Simulation summary

A neutral germanium antisite on the tin site (Ge_Sn) (site 5 of 6) in monoclinic GeSiSn3 in Cm (30-atom cell) was studied in HSE06, where its calculated occupied-unoccupied gap equals 0.037 eV. Within HISS+SOC, a freestanding sheet of tungsten telluride is found to have a CBM depth below vacuum of 3.54 eV. A neutral Zr-on-Hf antisite in HfZrSSe3 in P-3m1 (48-atom cell, from the pure elements) was studied in HSE06+D3(BJ) (remark: doubtful: it includes the strain energy of another functional's geometry), where its formation energy equals -0.01 eV. orthorhombic IrO4Ru in Cmmm was studied in vdW-DF2, where its density of electronic states g(E) within roughly 0.2 eV on either side of the Fermi level equals 0.470 states/eV per atom. Within HSE06, the (010) surface plane of monoclinic Ag3Al3Co2 in Cm (7.2 Å film) is found to have a calculated band gap Eg of 0.00 eV. Within r2SCAN, the (11-20) surface of Ga2Al3As2Sb3 in R3m (6.3 Å film) is found to have a nearest-neighbor distance averaged over all atoms of 2.547 Å, a height difference between the highest and lowest nuclei in the film of 4.931 Å and a shortest interatomic distance of 2.420 Å. Within r2SCAN, Y3PdZn3Ge2 in P-62m is found to have a density of electronic states g(E) within roughly 0.2 eV on either side of the Fermi level of 0.354 states/eV per atom. Within vdW-DF-cx, rhombohedral AgCu2Ni in R3m is found to have a density of electronic states g(E) within roughly 0.2 eV on either side of the Fermi level of 0.552 states/eV per atom. CdHg3S2TeSe in Imm2 was studied in LDA, where its calculated band gap Eg equals 0.00 eV. Within r2SCAN+rVV10, the (10-10) surface plane of hexagonal rhodium monoboride (8.7 Å film) is found to have a work function Φ of 4.36 eV. Cadmium at the gallium position (Cd_Ga) in orthorhombic GaN2Ti4 in Cmcm (1 in 6) was studied in optB88-vdW (remark: doubtful: it includes the strain energy of another functional's geometry), where its substitutional energy equals 1.77 eV. Germanium at the aluminum position (Ge_Al) in trigonal Al2O9Sr3Ta in P-3m1 (1 in 6) was studied in r2SCAN, where its substitutional energy equals 1.93 eV. The (11-20) surface plane of rhombohedral BaSb2Th in R-3m (6.9 Å film) was studied in r2SCAN+SOC, where its calculated band gap Eg equals 0.00 eV. Hafnium at the calcium position (Hf_Ca) in orthorhombic Ca2In8Sn in Cmmm (1 in 6) was studied in HSE06, where its substitutional energy equals 1.13 eV. Within HSE06+D3, Hf2ZrS4Se2 in Cm is found to have a calculated band gap Eg of 1.49 eV. A neutral phosphorus antisite on the arsenic site (P_As) in orthorhombic Al3AsInP3 in Pmm2 (64-atom cell, from the pure elements) was studied in r2SCAN, where its formation energy equals -0.21 eV. Within LDA, monoclinic PtS2Se2Sn in C2/m is found to have a harmonic average of the effective mass of holes over crystal directions of 0.525 m_0. Within PBEsol, the (11-20) surface of MgTi5 in P-6m2 (5.8 Å film) is found to have a density of electronic states g(E) within roughly 0.2 eV on either side of the Fermi level of 1.455 states/eV per atom. Within LDA, a freestanding sheet of monoclinic Hf3PtSe8 in C2/m (1 layer) is found to have a CBM depth below vacuum of 5.02 eV. rhombohedral GeN8Si2Sn3 in R3m was studied in PBEsol, where its calculated largest energy gap near the Fermi level equals 1.095 eV and its calculated occupied-unoccupied gap equals 1.095 eV. Within PBEsol, arsenic at the phosphorus position (As_P) in orthorhombic PRhTa in Pnma (1 in 8) is found to have a substitutional energy of 1.11 eV. Neutral carbon in an interstitial position (C_i) in tetragonal MgPd12Zr3 in P4/mmm (32-atom cell, from the pure elements) was studied in PET-OMat-S (machine-learned potential), where its formation energy equals 2.34 eV. Phosphorus at the selenium position (P_Se) in a sheet of BSe2Ta2 (1 in 14) was studied in r2SCAN, where its density of electronic states g(E) within roughly 0.4 eV on either side of the Fermi level equals 0.314 states/eV per atom. Within SOGGA, neutral oxygen in an interstitial position (O_i) in triclinic antimony phosphide in P-1 (36-atom cell) is found to have a density of electronic states g(E) within roughly 0.4 eV on either side of the Fermi level of 0.188 states/eV per atom.